Computed values

* α-cristobalite SiO2(101) with 4.9 single silanols per nm², C atom (in C2H6InO3; bonded to 3 H and O) of the adsorbed product of the step O-InMe2* + O3 → O-InMe(OOOMe)* (earlier: InMe3 binds at O-H and loses Me as CH4), coverage 0.61 per nm²: r²SCAN on r²SCAN+rVV10 geometries (remark: the product may have lower forms) Bader charge on C in the ground state 0.42 e, final-state partial charge on C from Bader analysis, including the charge of the core hole -0.62 e, adsorbate's uptake of Bader electrons in response to core ionisation (overstates the charge transfer) 0.07
* amorphous In-Zn oxide (In:Zn = 1:2), O atom (neighbours Zn at 1.91 Å (which has 4 O), In at 2.20 Å (5 O), In at 2.21 Å (6 O), In at 2.26 Å (4 O); 1.77 Å from the defect) at an O vacancy (charge +1; the missing O was bonded to 1 In and 3 Zn; nearest metals Zn at 1.7 Å, In at 1.8 Å, Zn at 2.2 Å, Zn at 2.7 Å and In at 3.2 Å): LAK on r²SCAN geometries (remark: not checked against measurements; a learned potential made the glass; it may ionize in a larger cell; this form is never the stable one in HSE06) isotropic hyperfine interaction constant of the ¹⁷O nucleus -98.0 MHz, principal ¹⁷O HFCC (smallest in magnitude) -89.0 MHz, intermediate-magnitude principal value of the ¹⁷O hyperfine tensor -89.0 MHz, principal value of A(¹⁷O) with the largest magnitude -116 MHz
* the gas-phase reaction SiH3OC(CF3)(CHC(CF3)(O)) → SiH3OC(CF3)(CHCO) + CF3: rev-vdW-DF2//PBE0-D3(BJ) (remark: not checked against measurements) ΔH_rxn at 298 K 318.5 kJ mol⁻¹
* amorphous InGaZnO4 of low density (5.24 g/cm³), Ga atom (neighbours O at 1.82, 1.85, 1.86 and 1.91 Å; nearest metal Ga at 2.76 Å; 1.93 Å from the defect) at an O vacancy (charge +2; the missing O was bonded to 1 In and 2 Ga; nearest metals Ga at 1.9 Å, Ga at 2.2 Å, In at 2.7 Å, Ga at 3.2 Å and Zn at 3.5 Å): LAK on r²SCAN geometries (remark: such values missed their lab check; a learned potential made the glass) C_Q(⁷¹Ga) 28.8 MHz, quadrupole asymmetry parameter η 0.20
* the reaction SiHN(CH3)2* → N(CH3)2* + SiH* on Si-terminated CoSi2(111): rev-vdW-DF2 (remark: not checked against measurements) energy change of the surface reaction, each species adsorbed on its own 0.00 eV
* gaseous RuO2Br, name: bromodioxoruthenium: ωB97X-D3(BJ) net atomic charge of ruthenium in the Hirshfeld scheme 0.66 e, Hirshfeld atomic charge of each O -0.27 e, net atomic charge of bromine in the Hirshfeld scheme -0.12 e, Hirshfeld spin population on the Ru atom 0.63, Hirshfeld spin on each O 0.10, Hirshfeld spin population on the Br atom 0.17
* gaseous ZnH(OMe), name: hydrido(methoxo)zinc: ωB97M-V without VV10//ωB97X-D3(BJ) (remark: not checked against measurements) isotropic static electronic polarizability 6.40 Å³
* a stack of amorphous Ta2O5 between TiN(001) electrodes, interface 2: HSE06 hybrid DFT (remark: one small model of the interface; this method failed its lab check) metal–dielectric conduction band offset (CBO) relative to EF 0.82 eV
* bixbyite In2O3 (space group Ia-3): HSE06 hybrid DFT separation between oxygen and its 4th closest neighboring indium atom 2.22 Å, spring constant along the line from oxygen to the 4th closest indium atom 3.3 eV/Å²
* ZB InP, point defect V_In, charge -1, spin 1, about C2v symmetry, nucleus: In with 4 P at 2.51 to 2.59 Å, 4.91 Å from the atom with the most spin, mean of 2 alike: PBEsol on HSE06 geometries (remark: a lower, rearranged state exists; the ground state is unsure; the isotropic part lacks core polarization) A_iso(¹¹⁵In) -11.7 MHz, anisotropic ¹¹⁵In hyperfine interaction constant b (A∥ = a + 2b) -0.20 MHz
* amorphous multicomponent oxide with In, Ga and Zn cations in a mole ratio of 4:2:3, O atom (neighbours Zn at 2.02 Å (which has 5 O), In at 2.09 Å (4 O), In at 2.32 Å (5 O), In at 2.33 Å (5 O); 2.53 Å from the defect) at an O vacancy (charge +2; the missing O was bonded to 1 In, 1 Ga and 1 Zn; nearest metals Zn at 2.1 Å, Ga at 2.4 Å, In at 2.5 Å, In at 3.0 Å and Zn at 3.0 Å), smeared by 1 eV, energy axis anchored to the peak position measured for ZnO: LAK with a full core hole on r²SCAN geometries (remark: such values missed their lab check; a learned potential made the glass) O K-edge absorption onset at a cross section of 0.25 Mb 530.56 eV, O K-edge absorption centroid position in the 528–548 eV window 538.12 eV, O K-edge NEXAFS peak position (1st of 4) 533.2 eV, hν at the 2nd of 4 O K-edge absorption maxima 537.4 eV, O K-edge absorption peak energy (3rd of 4 peaks) 542.4 eV, O K-edge NEXAFS peak position (4th of 4) 546.2 eV
* Mo(N(CH3)2) adsorbed on Mo(110) precovered with 10.7 O per nm², 1.12 nm² cell: optB88-vdW//rev-vdW-DF2 (remark: the same calculation in rev-vdW-DF2 missed its lab check on clean surfaces; the layer rearranges into a higher form than its reference, and a lower one may exist; the layer has a lower arrangement that the search missed) E_form using solid Mo and CH4, NH3 and H2 gases as references 1.97 eV, change in adsorption energy relative to the clean surface (positive = weaker binding) 0.34 eV